Computed values

* orthorhombic Pt2Cu3Ni3 (space group Fmmm, No. 69): BEEF-vdW density of states N(E) averaged over approximately EF ± 0.4 eV 1.358 states/eV per atom, near-EF spin polarization -28.03 %, largest on-site spin moment 0.528 Bohr magnetons, ΔE_mix vs. Pm-3m PtNi3 and Pm-3m PtCu3 41.73 meV per atom
* MgCd2InPd6Si2 (space group R3m): r2SCAN density of states N(E) averaged over approximately EF ± 0.4 eV 0.342 states/eV per atom, maximum zone-centre phonon frequency ω_max of the modelled cell 413.0 1/cm
* monoclinic In4BNP4 (space group Cm, No. 8): PBEsol density of states N(E) averaged over approximately EF ± 0.4 eV 0.060 states/eV per atom
* triclinic Pt10PbGe (space group P-1, No. 2): HSE12 density of states N(E) averaged over approximately EF ± 0.4 eV 0.508 states/eV per atom
* orthorhombic YScAg3 (space group Cmcm, No. 63): PBEsol density of states N(E) averaged over approximately EF ± 0.4 eV 0.683 states/eV per atom, maximum zone-centre phonon frequency ω_max of the modelled cell 198.8 1/cm, ΔE_mix vs. I4/mmm Sc2Ag3 and I4/mmm Y2Ag3 14.45 meV per atom
* monoclinic VCr (space group C2/c, No. 15): HSE06 density of states N(E) averaged over approximately EF ± 0.4 eV 0.552 states/eV per atom
* TaTi5C6 (space group P-3m1): HSE06 density of states N(E) averaged over approximately EF ± 0.4 eV 0.156 states/eV per atom
* NbW4VC6 (space group P-6m2): revTPSS density of states N(E) averaged over approximately EF ± 0.4 eV 0.430 states/eV per atom